Calculated properties

Crystal  Space group  System  Theory  Remark  E_form [eV]
Zn9Ti2La  No. 12  neutral Zn vacancy (6-fold site), 36-atom supercell, referenced to the pure elements  optPBE-vdW  doubtful: it includes the strain energy of another functional's geometry  0.82